NiSiTi (space group F-43m) by DFT (LDA) -> calculated smallest direct gap 1.246 eV
CdS3Se3Zn5 (space group P3m1), sheared by +1.5% between the [1-100] and [11-20] axes by HSE06@PBE -> calculated smallest direct gap 2.065 eV
Al2GaInO6 (space group R3), uniaxial strain ε = -0.8% along [0001] by DFT (PBE) -> calculated smallest direct gap 3.157 eV
Ge2HfO8Zr (space group Cm), in the unit cell of HfZrTi2O8 by HSEsol -> calculated smallest direct gap 5.276 eV